Computed values

With rev-vdW-DF2, we obtain for the formation of Hhfac* and NH₂NH* from hfac* and N₂H₄* on Ir(211) (Hhfac: hexafluoroacetylacetone (enol), hfac: hexafluoroacetylacetonate) (remark: not checked against measurements) a reaction energy with each species adsorbed separately of -0.12 eV.
Calculations on the reaction [C5HF6O2]* + MoCl5 → Cl* + [C5HF6O2]MoCl4 at a full inhibitor layer of hexafluoroacetylacetone (enol) (bound by Hhfac + OH* → C5HO2F6* + H2O; 2.7 per nm²), less one molecule per cell, on amorphous Al₂O₃ with 7.2×10¹⁴ OH/cm² (1.11 nm² supercell) with optB88-vdW//r2SCAN+rVV10 (remark: not checked against measurements; one patch of a glass that a learned potential made; the separated products may be too high; the slab has a lower form) yield a reaction energy from the separated reactants to the separated products of 0.54 eV.
With RPBE//rev-vdW-DF2, we obtain for the reaction Ru(cyclo[C(CH(CH3)2)CHCHC(CH2)CHCH])(tmm)* → Ru(tmm)* + cyclo[C(CH(CH3)2)CHCHC(CH2)CHCH]* on Ru(0001) (tmm: trimethylenemethane) (remark: this method puts whole depositions too far uphill) a reaction energy with each species adsorbed separately of -0.34 eV.
Calculations on the reaction CH2NH2* → CH2* + NH2* on Si-terminated TiSi(210) (axes b < c < a) with rev-vdW-DF2 (remark: not checked against measurements) yield a reaction energy with each species adsorbed separately of -0.60 eV.
Calculations on the reaction Mo(Cp)* + O* → Mo* + cyclo[CH(O)CHCHCHCH]* on Mo(110) with r2SCAN+rVV10//rev-vdW-DF2 (remark: this method puts whole depositions too far uphill) yield a reaction energy with each species adsorbed separately of 1.68 eV.
Calculations on the reaction CN* → C* + N* on Si-terminated ZrSi2(021) (axes c < a < b) with r2SCAN+rVV10//rev-vdW-DF2 (remark: not checked against measurements) yield a reaction energy with each species adsorbed separately of -0.94 eV.
With r2SCAN+rVV10, we obtain for the reaction [C2H3O2]* + Hf(MeCp)2Me(OMe) → Me* + [C2H3O2]Hf(MeCp)2(OMe) (Hf(MeCp)2Me(OMe) = methoxo(methyl)bis(methylcyclopentadienyl)hafnium) at a full inhibitor layer of acetic acid (bound by AcOH + NH2* → C2H3O2* + NH3; 4.3 per nm²) on amorphous Si3N4 with 4.3 NH2 and 4.3 NH per nm² (1.16 nm² cell) (remark: not checked against measurements; its edge-sharing tetrahedra may be unusually reactive; one patch of a glass that a learned potential made; the separated products may be too high; the slab has a lower form) a reaction energy from the separated reactants to the separated products of -0.50 eV.
Calculations on fluorine loss from adsorbed SiF₃I (SiF₃I* → SiF₂I* + F*) on the Si/Ti-terminated C54-TiSi₂(131) slab with bulk axes a < b < c with optB88-vdW//rev-vdW-DF2 (remark: not checked against measurements) yield a reaction energy with each species adsorbed separately of -1.89 eV.
Calculations on the reaction Si (adatom) + Ga (top layer) → Si (top layer) + Ga (adatom) (an adatom's exchange into the top layer) on clean GaAs(110) surface (1.35 nm² surface cell) with rev-vdW-DF2//r2SCAN+rVV10 (remark: not checked against measurements) yield a reaction energy ΔE of -0.92 eV and an energy of reaction to the product, lowest-energy site found of -0.93 eV.
Calculations on dissociation of adsorbed CH₃N(CH₂)CH₂CH(CH₃)O into adsorbed CH₃CH(O)CH₂N(CH₂)CH₂ and an adsorbed H atom on Ni-terminated δ-Ni₂Si(100) (axes b < a < c) with RPBE//rev-vdW-DF2 (remark: not checked against measurements) yield a reaction energy with each species adsorbed separately of 0.15 eV.
With r2SCAN+rVV10, we obtain for the etch step *OH + *OH → *O + H2O(g) (H2O forming from OH and a neighbouring OH; once the site has reacted with 2 HBr) on bare monoclinic ZrO2(-111) (1.33 nm² cell) (remark: not checked against measurements; the initial surface may have a lower form) a ΔE_rxn (to separated products) of 2.58 eV and a reaction energy with the products still adsorbed of 0.77 eV.
Calculations on the Rh(CH₂CHCH)(CO)₂* fragmentation step giving Rh(CO)₂* + CH₂CHCH* on an Rh(111) slab with rev-vdW-DF2 (remark: this method puts whole depositions too far uphill) yield a reaction energy with each species adsorbed separately of 0.06 eV.